Computed values

Q: What does PET-OMat-S (machine-learned potential) give for tetragonal yttrium oxide fluoride (100) (thickness t = 7.6 Å)?
A: The surface energy γ is 0.89 J/m².